Within DFT (PBEsol), randomly distributed Ir_Si substitutional defects in iridium monosilicide (IrSi) (Pnma, No. 62) (24% of Si sites, equivalent to 12.0 per 100 total lattice sites) (remark: many defects may have changed form on relaxing; a cell changed shape, which a film might not allow) is found to have a shortest distance from Si to the nearest Si of 2.53 Å, a shortest distance from Si to the nearest Ir of 2.30 Å and a shortest distance from Ir to the nearest Ir of 2.47 Å. MoCl5 adsorbed on a full inhibitor layer of bis(dimethylamino)dimethylsilane (bound by SiMe2(NMe2)2 + H* → SiC4H12N* + C2H7N; 1.7 per nm²) on amorphous HfO2 film surface with an areal OH density of 6.7/nm² (supercell area of 1.19 nm²) was studied in optB88-vdW//r2SCAN+rVV10 (remark: not checked against measurements; one patch of a glass that a learned potential made), where its molecular adsorption energy (negative if bound) equals -0.91 eV. Within ωB97M-V//PBE0-D3(BJ), the gas-phase reaction Y(vinyl)3 → Y(vinyl)2 + vinyl (remark: not checked against measurements) is found to have a bond dissociation enthalpy at 298 K of 352.4 kJ/mol, a Gibbs energy of reaction at 298 K and 1 bar of 300 kJ/mol, a Gibbs energy of reaction at 500 K and 1 bar of 263 kJ/mol and a Gibbs energy of reaction at 700 K and 1 bar of 227 kJ/mol. Within transition-state theory on ωB97M(2)//ωB97M-V with Lindemann falloff, the gas-phase reaction MoH2Cp2 → MoCp2 + H2 (remark: the same calculation in ωB97M-V missed its lab check on main-group rates; a bond opens before this saddle, over an unknown barrier; the products need a change of spin) is found to have a log10 of an upper bound on the rate constant in s⁻¹ (300 °C, in 100 Pa of N2) of -0.6. B on Si's site next to Ge on Si's site in α-quartz SiO2 (P3221) (charge 0, spin 1/2, about C1 symmetry, nucleus: Si with 4 O at 1.61 to 1.62 Å, 3.33 Å from the atom with the most spin) was studied in hybrid DFT (HSE06), where its net spin on the atom (in its Voronoi cell) equals 0.000 electrons. An O atom (bonded to 2 In and 1 Ga; 3.16 Å from the defect) at an O vacancy holding one H (charge +1; as H on metal; the missing O was bonded to 2 In and 1 Ga; nearest metals Ga at 1.9 Å, In at 2.2 Å, In at 2.4 Å, Ga at 3.0 Å and Ga at 3.4 Å) in amorphous indium-gallium oxide (1:2 In:Ga) was studied in DFT (r2SCAN) (remark: not checked against measurements; a learned potential made the glass; without the cell's charged background, about 0.2 eV higher per unit of positive charge; with the core hole its sign may differ), where its initial-state O 1s binding-energy shift (relative to its element's mean in the defect-free film) equals -0.11 eV and its initial-state O 1s binding-energy shift (relative to the same atom without the defect) equals 0.07 eV. Within transition-state theory on rev-vdW-DF2//r2SCAN+rVV10, the reaction [C6H13S]* + Hf(NMe2)4 → NMe2* + [C6H13S]Hf(NMe2)3 (Hf(NMe2)4 = tetrakis(dimethylamido)hafnium) at a full inhibitor layer of hexanethiol (bound by HexSH → C6H13S* + ½ H2; 6.1 per nm²), less one molecule per cell, on bare Cu(111) slab (lateral cell area 1.48 nm², under 10 Pa of gas) (remark: not checked against measurements; from a constrained structure, not a true saddle; the final products' energy is unknown; with estimated vibrations) is found to have a log10 of the net rate per site in s⁻¹, ignoring competing reactions (150 °C) of -72.0, a log10 of the net rate per site in s⁻¹, ignoring competing reactions (250 °C) of -59.3 and a log10 of the net rate per site in s⁻¹, ignoring competing reactions (350 °C) of -50.6. Within r2SCAN with HSE06 band edges, Sn on P's site in zinc-blende BP (F-43m) (remark: this method missed its lab check) is found to have a transition level above valence band (0/-1) of 0.69 eV and a transition level below conduction band (0/-1) of 1.27 eV.